Relaxed structures from a DFT study of these cases:
- interstitial Cl in Ti2N (P42/mnm)
- a neutral N vacancy in Ti2N (P42/mnm)
- Cl trapped at a vacancy of N in Ti2N (P42/mnm)
- a neutral Ti vacancy in Ti2N (P42/mnm)
- Cl trapped at a vacancy of Ti in Ti2N (P42/mnm)
- Cl migration by the interstitial mechanism in Ti2N (P42/mnm); at rest Cl takes a site of N and pushes that atom out

They can include metastable forms, forms that only their symmetry keeps from distorting, and reference structures, such as a clean host or a free molecule. Many lattices were held, and may come from another functional. Learned potentials proposed many of the starting structures, and made any amorphous part.

A supercell (1 Cl, 32 N and 64 Ti atoms), relaxed in r2SCAN:
97
Lattice="0 9.8862 6.0565 9.8862 0 -6.0565 0 9.8862 -6.0565" pbc="T T T"
Ti 8.857 10.843 -10.619
Ti 8.396 8.402 -9.085
N 4.953 9.891 -9.085
Ti 8.898 5.968 -7.576
N 7.402 7.4 -7.566
Ti 5.945 8.871 -7.576
Ti 3.961 10.912 -7.575
Ti 8.867 10.854 -7.554
N 7.397 12.387 -7.573
Ti 8.908 15.911 -7.547
Ti 8.368 3.526 -6.066
N 9.88 4.949 -6.061
Ti 6.418 6.39 -6.059
Ti 3.468 8.44 -6.059
Ti 8.398 8.44 -6.057
N 4.965 9.876 -6.07
Ti 1.518 11.304 -6.066
Ti 6.437 11.333 -6.054
N 9.881 14.834 -6.053
Ti 6.418 16.276 -6.054
Ti 8.369 13.412 -6.048
Ti 5.856 3.909 -4.551
Ti 8.908 6.025 -4.566
Ti 0.977 8.804 -4.566
Ti 4.03 10.921 -4.551
N 7.396 2.502 -4.541
Ti 3.945 5.964 -4.545
N 2.485 7.41 -4.539
N 7.401 7.42 -4.539
Ti 5.941 8.866 -4.545
Ti 8.902 10.912 -4.544
N 2.49 12.328 -4.541
N 7.419 12.365 -4.546
Ti 5.925 13.804 -4.538
Ti 3.94 15.844 -4.537
Ti 8.898 15.854 -4.538
N 7.402 17.285 -4.547
Ti 6.399 1.484 -3.028
Ti 3.437 3.493 -3.028
Ti 8.11 3.806 -3.026
N 4.906 4.956 -3.028
N 9.873 5.081 -3.028
Ti 1.491 6.371 -3.028
Ti 6.425 6.386 -3.029
Ti 3.461 8.444 -3.029
Ti 8.395 8.459 -3.029
N 0.012 9.748 -3.029
N 4.98 9.873 -3.028
Ti 1.775 11.024 -3.026
Ti 6.448 11.337 -3.028
Cl 0 12.358 -3.049
Ti 3.486 13.346 -3.028
Ti 8.402 13.386 -3.028
N 4.932 14.825 -3.029
Ti 1.49 16.314 -3.028
Ti 6.414 16.275 -3.029
N 2.467 2.464 -1.511
Ti 0.984 3.917 -1.513
Ti 5.855 3.908 -1.506
Ti 3.945 5.964 -1.512
N 2.486 7.411 -1.518
N 7.4 7.419 -1.518
Ti 0.977 8.805 -1.491
Ti 5.941 8.866 -1.512
Ti 4.03 10.922 -1.506
Ti 8.902 10.913 -1.513
N 2.489 12.328 -1.516
N 7.419 12.366 -1.511
Ti 5.924 13.804 -1.518
Ti 1.018 13.862 -1.498
Ti 3.941 15.845 -1.52
N 2.484 17.316 -1.51
Ti 3.45 3.496 -0.004
N 4.921 4.953 0.013
Ti 1.487 6.392 -0.001
Ti 3.468 8.441 0.002
Ti 8.399 8.438 -0.001
N 0.005 9.882 0.003
N 4.965 9.876 0.013
Ti 1.517 11.304 0.009
Ti 6.436 11.334 -0.004
Ti 3.448 13.383 0.002
N 4.921 14.84 -0.013
Ti 1.488 16.276 0
N 0.006 19.767 -0.005
Ti 1.029 3.986 1.494
N 2.483 7.431 1.51
Ti 0.988 8.862 1.519
Ti 5.946 8.872 1.52
Ti 3.961 10.912 1.518
N 2.466 12.351 1.511
Ti 0.984 13.803 1.513
Ti 3.472 8.441 3.028
N -0.001 9.893 3.028
Ti 1.484 11.33 3.028
N 0.001 14.823 3.028
Ti 0.988 8.861 4.537

A supercell (1 Cl, 32 N and 64 Ti atoms), relaxed in r2SCAN:
97
Lattice="0 9.8862 6.0565 9.8862 0 -6.0565 0 9.8862 -6.0565" pbc="T T T"
Ti 9.121 10.924 -10.533
Ti 8.38 8.458 -9.089
Ti 6.37 11.249 -8.928
Ti 8.923 6.007 -7.585
N 7.412 7.426 -7.574
Ti 5.893 8.83 -7.559
Ti 3.962 10.919 -7.558
Ti 9.012 11.034 -7.62
N 7.405 12.379 -7.533
Ti 8.924 15.916 -7.535
Ti 8.416 3.623 -6.215
Ti 6.44 6.391 -6.056
Ti 3.442 8.448 -6.061
Ti 8.376 8.481 -6.059
N 4.939 9.878 -6.054
N 9.879 9.902 -6.067
Ti 1.548 11.281 -6.075
Ti 6.445 11.311 -6.052
Ti 6.445 16.267 -6.051
Ti 8.364 13.441 -6.026
N 4.936 14.836 -6.047
Cl 7.39 2.461 -4.564
Ti 8.915 6.021 -4.564
Ti 0.986 8.804 -4.563
Ti 3.999 10.923 -4.55
Ti 5.789 4.012 -4.538
Ti 3.952 5.997 -4.548
N 2.474 7.404 -4.545
N 7.415 7.434 -4.545
Ti 5.919 8.854 -4.549
Ti 8.924 10.932 -4.543
N 2.485 12.348 -4.545
N 7.414 12.361 -4.545
Ti 5.91 13.796 -4.54
Ti 3.981 15.88 -4.541
Ti 8.917 15.885 -4.542
N 7.409 17.312 -4.541
Ti 3.427 3.516 -3.032
N 0.008 4.955 -3.038
N 4.907 4.979 -2.998
N 9.881 5.063 -3.024
Ti 1.5 6.371 -3.027
Ti 6.43 6.401 -3.032
Ti 3.451 8.438 -3.029
Ti 8.383 8.468 -3.032
N 0.061 9.774 -3.004
N 4.94 9.87 -3.041
Ti 1.618 11.227 -3.026
Ti 6.435 11.317 -3.043
N 0.007 12.363 -3.021
Ti 3.456 13.391 -3.034
Ti 8.399 13.408 -3.043
N 4.942 14.836 -3.031
Ti 1.511 16.264 -3.026
Ti 6.445 16.267 -3.033
Ti 8.335 3.694 -2.89
N 7.416 12.36 -1.555
Ti 0.909 13.71 -1.553
N 2.473 2.478 -1.514
Ti 0.972 3.91 -1.529
Ti 5.871 3.912 -1.498
Ti 3.961 5.986 -1.498
N 2.47 7.403 -1.517
N 7.41 7.431 -1.512
Ti 0.976 8.821 -1.485
Ti 5.904 8.835 -1.528
Ti 3.987 10.91 -1.526
Ti 8.94 10.938 -1.525
N 2.49 12.346 -1.51
Ti 5.901 13.797 -1.528
Ti 3.975 15.882 -1.525
N 2.47 17.297 -1.513
Ti 6.384 11.224 -0.166
Ti 3.431 3.518 0.012
N 0.04 4.961 0.011
Ti 1.512 6.361 0.005
Ti 3.432 8.441 -0.001
Ti 8.375 8.477 0.009
N 4.905 9.848 0.004
Ti 1.526 11.294 0.023
Ti 3.42 13.409 -0.002
N 0.014 14.832 -0.001
N 4.914 14.857 -0.033
Ti 1.51 16.243 -0.009
N 0.019 19.763 -0.013
N 2.469 7.409 1.516
Ti 0.968 8.842 1.516
Ti 5.896 8.833 1.513
Ti 3.969 10.93 1.516
N 2.469 12.36 1.513
Ti 0.962 13.79 1.512
Ti 0.886 3.802 1.58
Ti 3.433 8.445 3.031
N -0.001 9.888 3.025
N 4.904 9.854 3.027
Ti 1.492 11.325 3.024
Ti 0.97 8.838 4.532

A supercell (1 Cl, 32 N and 64 Ti atoms), relaxed in r2SCAN:
97
Lattice="0 9.8862 6.0565 9.8862 0 -6.0565 0 9.8862 -6.0565" pbc="T T T"
Ti 8.262 8.366 -9.087
Cl 9.863 9.905 -9.103
Ti 6.463 11.311 -9.097
Ti 8.917 6.012 -7.594
Ti 5.904 8.848 -7.579
Ti 4.002 10.925 -7.584
N 7.374 12.394 -7.572
Ti 8.922 15.886 -7.571
N 7.382 7.404 -7.543
Ti 8.859 11.022 -7.413
Ti 8.272 3.637 -6.073
N 9.853 5.053 -6.057
Ti 3.462 8.435 -6.073
N 4.947 9.883 -6.058
Ti 1.609 11.234 -6.071
Ti 6.441 16.259 -6.069
Ti 6.43 6.385 -6.047
Ti 8.369 8.468 -6.045
Ti 6.434 11.334 -6.041
Ti 8.377 13.419 -6.042
Ti 8.952 1.244 -4.737
Ti 1.028 8.724 -4.676
N 7.379 2.523 -4.551
N 2.504 12.37 -4.569
N 7.385 17.282 -4.572
Ti 5.878 3.911 -4.539
Ti 3.978 5.973 -4.542
Ti 8.918 6.021 -4.519
N 2.515 7.37 -4.542
N 7.407 7.431 -4.538
Ti 5.918 8.856 -4.536
Ti 4.016 10.937 -4.533
Ti 8.919 10.946 -4.529
N 7.404 12.371 -4.533
Ti 5.905 13.792 -4.547
Ti 3.983 15.878 -4.546
Ti 8.918 15.875 -4.544
Ti 3.428 3.521 -3.022
Ti 8.349 3.56 -3.009
N 0.008 4.935 -3.019
N 4.937 4.947 -3.024
N 9.885 4.939 -3.039
Ti 1.515 6.346 -3.023
Ti 6.442 6.383 -3.027
Ti 3.443 8.459 -3.028
Ti 8.379 8.476 -3.024
N 4.954 9.887 -3.024
Ti 6.459 11.317 -3.023
Ti 1.644 11.382 -3.014
Ti 3.439 13.427 -3.036
Ti 8.352 13.437 -3.048
N 4.934 14.834 -3.036
Ti 1.508 16.24 -3.035
Ti 6.424 16.247 -3.031
N 2.484 2.458 -1.521
Ti 0.889 3.809 -1.46
Ti 5.899 3.912 -1.512
Ti 3.99 5.987 -1.512
N 2.509 7.382 -1.514
N 7.413 7.424 -1.517
Ti 5.907 8.846 -1.518
Ti 3.991 10.938 -1.517
Ti 8.982 11.022 -1.49
N 2.495 12.387 -1.489
N 7.396 12.388 -1.524
Ti 0.959 13.791 -1.519
Ti 5.879 13.794 -1.52
Ti 3.971 15.866 -1.517
N 2.485 17.283 -1.528
Ti 1.026 8.76 -1.374
N 0.004 2.498 -0.038
Ti 3.454 3.513 -0.011
N 4.942 4.948 0.003
Ti 1.519 6.36 0.012
Ti 3.452 8.448 0.012
Ti 8.361 8.465 -0.011
N 0.001 9.889 0.034
N 4.942 9.887 -0.002
Ti 1.51 11.322 0.011
Ti 6.427 11.336 -0.016
Ti 3.444 13.401 0.009
N 0.003 14.832 0
N 4.938 14.837 -0.005
Ti 1.514 16.238 -0.017
N 0.021 19.69 -0.034
Ti 0.891 3.828 1.458
N 2.481 7.404 1.522
Ti 0.974 8.832 1.52
Ti 5.888 8.833 1.515
Ti 3.979 10.931 1.513
N 2.476 12.364 1.516
Ti 0.958 13.782 1.518
Ti 3.444 8.451 3.025
N 0 9.896 3.036
N 4.948 9.891 3.02
Ti 1.536 11.288 3.003
Ti 0.98 8.815 4.516

A supercell (1 Cl, 31 N and 64 Ti atoms), relaxed in r2SCAN:
96
Lattice="0 9.8862 6.0565 9.8862 0 -6.0565 0 9.8862 -6.0565" pbc="T T T"
Ti 8.809 10.965 -10.446
Ti 8.414 8.413 -9.072
Ti 6.396 11.362 -9.069
Ti 8.412 13.377 -9.069
Ti 8.883 5.951 -7.565
N 7.415 7.414 -7.567
Ti 5.951 8.883 -7.565
Ti 3.948 10.896 -7.567
Ti 8.873 10.9 -7.559
N 7.406 12.367 -7.56
Ti 8.876 15.824 -7.566
Ti 8.422 3.481 -6.056
N 4.944 4.943 -6.056
N 9.884 4.945 -6.056
Ti 6.409 6.409 -6.056
Ti 3.482 8.421 -6.056
Ti 8.42 8.419 -6.056
N 4.946 9.883 -6.056
Ti 6.408 11.353 -6.056
Ti 8.42 13.364 -6.056
Ti 8.315 18.2 -6.055
Ti 8.872 10.9 -4.554
N 7.406 12.367 -4.552
N 7.381 2.506 -4.542
Ti 5.942 3.945 -4.539
Ti 3.945 5.941 -4.539
Ti 8.883 5.951 -4.547
N 2.506 7.38 -4.542
N 7.415 7.414 -4.545
Ti 5.952 8.883 -4.547
Ti 3.948 10.896 -4.546
N 2.498 12.383 -4.514
Ti 5.948 13.826 -4.54
Ti 3.94 15.833 -4.54
Ti 8.876 15.824 -4.546
N 7.39 17.275 -4.513
Ti 1.079 8.809 -4.389
N 4.944 0 -3.028
Ti 3.483 3.482 -3.039
N 0.001 4.943 -3.028
N 4.944 4.943 -3.024
Ti 1.476 6.396 -3.013
Ti 6.404 6.405 -3.039
Ti 3.491 8.411 -3.013
Ti 8.414 8.412 -3.04
N 0.001 9.886 -2.99
N 4.944 9.886 -3.028
Ti 1.474 11.36 -3.016
Ti 6.396 11.362 -3.043
Ti 3.483 13.368 -3.017
Ti 8.412 13.377 -3.043
N 4.944 14.829 -3.032
Ti 6.405 16.291 -3.017
Ti 8.808 10.965 -1.666
N 2.497 2.497 -1.542
Ti 1.011 3.948 -1.51
Ti 5.948 3.94 -1.516
Ti 3.94 5.947 -1.516
N 2.481 7.406 -1.504
N 7.39 7.389 -1.542
Ti 1.015 8.872 -1.502
Ti 5.939 8.876 -1.51
Ti 3.936 10.89 -1.509
N 2.473 12.359 -1.51
N 7.38 12.393 -1.513
Ti 1.004 13.822 -1.509
Ti 5.942 13.831 -1.516
Ti 3.946 15.828 -1.516
N 2.507 17.266 -1.514
Cl 0 0 0
Ti 1.571 1.572 0.001
Ti 3.495 3.494 0
N 4.944 4.943 0
Ti 1.467 6.408 0
Ti 6.392 6.392 0.001
Ti 3.479 8.42 0
N 0.001 9.886 0
N 4.941 9.889 0.001
Ti 1.468 11.354 0.001
Ti 6.406 11.351 0.001
Ti 3.479 13.364 0
N 0.003 14.827 0.001
Ti 1.464 16.293 0
Ti 1.011 3.948 1.511
N 2.481 7.406 1.505
Ti 1.015 8.872 1.503
Ti 5.939 8.876 1.511
Ti 3.936 10.89 1.51
N 2.473 12.359 1.511
Ti 1.005 13.822 1.509
N 0.001 4.943 3.029
Ti 1.476 6.396 3.014
Ti 3.492 8.411 3.014
N 0 9.886 2.991
Ti 1.473 11.36 3.016
Ti 1.08 8.809 4.39

A supercell (1 Cl, 32 N and 63 Ti atoms), relaxed in r2SCAN:
96
Lattice="0 9.8862 6.0565 9.8862 0 -6.0565 0 9.8862 -6.0565" pbc="T T T"
Ti 8.833 10.811 -10.613
Ti 8.424 8.416 -9.078
Ti 8.883 5.965 -7.584
N 7.41 7.422 -7.567
Ti 5.945 8.889 -7.572
Ti 3.922 10.902 -7.582
Ti 8.886 10.887 -7.583
N 7.414 12.347 -7.571
Ti 8.873 15.821 -7.57
Ti 8.303 3.6 -6.057
N 4.943 4.946 -6.057
N 9.883 5.005 -6.056
Ti 6.414 6.411 -6.057
Ti 3.513 8.355 -6.057
Ti 8.422 8.435 -6.056
N 4.899 9.884 -6.056
Ti 6.394 11.348 -6.057
Ti 3.464 13.323 -6.056
Ti 8.427 13.351 -6.056
N 4.923 14.806 -6.057
N 9.882 14.82 -6.057
Ti 8.354 18.221 -6.057
N 9.809 19.536 -6.057
Ti 0.998 8.845 -4.574
N 7.424 2.47 -4.544
Ti 5.945 3.938 -4.547
Ti 3.947 5.944 -4.547
Ti 8.883 5.965 -4.53
N 2.481 7.395 -4.542
N 7.41 7.422 -4.546
Ti 5.945 8.889 -4.541
Ti 3.921 10.902 -4.532
Ti 8.886 10.887 -4.53
N 7.414 12.347 -4.543
N 2.563 12.4 -4.463
Ti 5.959 13.822 -4.543
Ti 3.928 15.832 -4.546
Ti 8.873 15.821 -4.543
N 7.39 17.272 -4.526
Ti 3.502 3.504 -3.091
N 0.034 9.905 -3.068
N 4.936 0.009 -3.025
Ti 6.411 1.464 -3.03
Ti 8.414 3.484 -3.023
N 0.008 4.939 -3.029
N 4.951 4.954 -3.021
Ti 1.47 6.407 -3.033
Ti 6.402 6.411 -3.034
Ti 3.473 8.42 -3.04
Ti 8.424 8.416 -3.035
N 4.936 9.896 -3.032
Ti 1.506 11.371 -3
Ti 6.41 11.351 -3.027
Ti 3.502 13.39 -2.966
Ti 8.414 13.37 -3.034
N 0.008 14.826 -3.028
N 4.951 14.84 -3.036
Ti 1.47 16.294 -3.023
Ti 6.402 16.297 -3.022
Ti 3.473 18.306 -3.017
N 2.565 2.515 -1.594
Ti 5.96 3.935 -1.514
Ti 1.063 3.971 -1.529
Ti 3.928 5.946 -1.51
N 2.472 7.425 -1.52
N 7.39 7.386 -1.531
Ti 1.002 8.884 -1.521
Ti 5.946 8.88 -1.522
Ti 8.832 10.809 -1.501
Ti 3.944 10.89 -1.507
N 2.477 12.358 -1.498
N 7.424 12.356 -1.513
Ti 1.004 13.821 -1.514
Ti 5.945 13.824 -1.509
Ti 3.946 15.831 -1.509
N 2.48 17.281 -1.515
Cl 0.353 2.226 -0.003
Ti 1.472 6.42 0
Ti 6.381 6.389 0
Ti 3.479 8.42 0
N 0.001 9.888 0
N 4.946 9.879 0
Ti 1.463 11.346 0
Ti 6.387 11.365 0
Ti 3.483 13.364 0
Ti 1.478 16.268 0
Ti 1.062 3.969 1.529
N 2.472 7.424 1.52
Ti 1.002 8.884 1.521
Ti 5.946 8.88 1.522
Ti 3.944 10.89 1.507
N 2.477 12.358 1.498
Ti 1.004 13.821 1.514
Ti 1.507 11.371 3
N 0.034 9.905 3.068
Ti 0.998 8.845 4.574
